First-principles data

compound & symmetry & functional & electronic density of states near the Fermi level (within about 0.4 eV) [states/eV per atom] \\
\hline
Re3TaS4Te4 & R3m & GGA-PBE & 0.409 \\